According to r²SCAN on r²SCAN+rVV10 geometries, a surface O atom (bonded to O and 3 Hf; 4.6 Å below the adsorbate-free surface's top heavy atom; one of 2 alike) beside reacted XeF2 (split into Xe (with no bond to the surface) and 2 × F (on Hf)) on non-crystalline HfO2 carrying 6.7 OH per nm² of surface (surface coverage 0.84 nm⁻²) (remark: one small patch, and a learned potential made the glass; other products may be lower; less sure, as electrons probably drifted into a level that the hole pulls down) has a Bader charge of O with the core hole (hole charge included) of -0.42 e. According to r²SCAN on r²SCAN+rVV10 geometries, a surface O atom (bonded to 2 Al, and to Si of the adsorbate; 0.2 Å above the adsorbate-free surface's top heavy atom) beside reacted SiCl4 (split into Cl3Si (on Al and O) and Cl (on Al)) on clean α-Al2O3(0001) surface (surface coverage 0.73 nm⁻²) (remark: other products may be lower) has a Bader effective charge of oxygen in the ground state of -1.66 e and a Bader charge of O with the core hole (hole charge included) of -0.96 e. According to r²SCAN on r²SCAN+rVV10 geometries, a surface O atom (bonded to Si, and to Al of the adsorbate; 0.9 Å below the adsorbate-free surface's top heavy atom) beside reacted AlMe2Cl (split into CH3AlCl (on O) and CH3 (on Si)) on dried amorphous SiO2 substrate with exposed, strained silicon sites and 1.4 × 10¹⁴ free OH groups per cm² (surface coverage 0.69 nm⁻²) (remark: one small patch, and a learned potential made the glass; the surface is metastable, as it has a lower form; other products may be lower) has a Bader effective charge of oxygen in the ground state of -1.62 e and a Bader charge of O with the core hole (hole charge included) of -0.89 e. At the r2SCAN meta-GGA level, an O atom (bonded to 2 Hf at 2.08 to 2.18 Å and 2 W at 2.18 to 2.22 Å; 1.7 Å into the monoclinic HfO2(010) from the electrode's outer plane) in a stack of monoclinic HfO2(010) between W(110) electrodes (remark: one small model of the interface) shows a Bader atomic charge Q_B(O) in the electronic ground state of -1.36 e and a core-hole-induced increase in on-site electron occupation for bands within about 1 eV of E_F of -0.01.